Calculated properties

formula  case  method  remark  Gibbs energy ΔG of the post-reactive complex relative to the reactants at infinite separation (25 °C) [kJ/mol]
aqueous cleavage of the Si-Ge bond of SiH-Ge at a corner of a ten-atom cage cut from silicon and capped with H, as on a (111) face, with Si elsewhere (a cluster model of SiGe) by F⁻  plus 3 explicit H2O, etchant conc. 1 M, proceeding associatively  PBE0-D3(BJ)/SMD//B3LYP-D4  this method missed its lab check  37.0
cleavage of the Ga-O bond in Ga(OH)2(H2O)-OSi(OH)3 (a model cluster for Ga silicate) by aqueous H3PO4  plus 3 explicit H2O, etchant conc. 1 M, route beginning with attachment of the incoming group to the metal  ωB97M-V/C-PCM//B3LYP-D4  this method missed its lab check; includes the metal's uptake of water; the metal may hold too few waters; forms with a further bridge, which can be much lower, were left out  -29.5
the aqueous cleavage of the Si-N bond of Si(OH)3-NH2 (a cluster model of silicon nitride) by HF2⁻  no further explicit waters, etchant at 1 mol/L, associative path  ωB97M-V/SMD//B3LYP-D4  this method missed its lab check; with so few waters the separated reactants lie too high, so the etchant seems too reactive  -35.3
Si-Si bond cleavage in Si(SiH3)(OH)2-SiH3 (a cluster model of silicon) by F⁻ in aqueous solution  plus 6 explicit H2O, etchant conc. 1 M, proceeding associatively  ωB97M-V/SMD//B3LYP-D4  this method missed its lab check  -100.5